First-principles data

compound & symmetry & case & method & remark & result \\
\hline
AuCu3-type Sn$_3$Y & - & - & DFT-r2SCAN & doubtful & density of states within about 0.2 eV of the Fermi level 0.467 states/eV per atom; mean Fermi velocity 7.606 10⁵ m/s \\
iron zinc telluride (FeZnTe$_2$) & P-4m2, No. 115 & - & WC & - & net moment 0.00 μB per atom \\
titanium iridium niobium oxide (TiIr$_2$NbO$_8$) & Imm2, No. 44 & - & MACE-MPA-0 (machine-learned potential) & without LO-TO splitting & top optical phonon 709 cm⁻¹ \\
Co-Ni-Al compound Co$_2$NiAl$_4$ & Cm, No. 8 & - & r²SCAN+rVV10 & - & net moment 0.22 μB per atom \\
VFe2Al & Fm-3m & - & SevenNet-0 (machine-learned potential) & without LO-TO splitting & top optical phonon 296 cm⁻¹ \\
magnesium zinc tin oxide (MgZn$_3$SnO$_6$) & R3m, No. 160 & -0.5% strain applied along the [1-100] axis & SevenNet-l3i5 (machine-learned potential) & - & energy relative to the unstrained cell 0.112 meV/atom; uniaxial stress, positive in tension -0.581 GPa \\
copper zinc oxide (Cu$_5$ZnO$_6$) & Amm2, No. 38 & - & DFT-r2SCAN & - & density 6.236 g/cm³; mean distance to the nearest neighbour 1.956 Å; lattice constant a 3.954 Å; lattice constant b 3.803 Å; lattice constant c 16.96 Å; mean distance from the Cu site to its 5 nearest neighbours 2.052 Å \\
scandium bismuth iron oxide (ScBiFe$_2$O$_6$) & R3, No. 146 & - & DFT-PBEsol & - & volume 11.4 Å³ per atom \\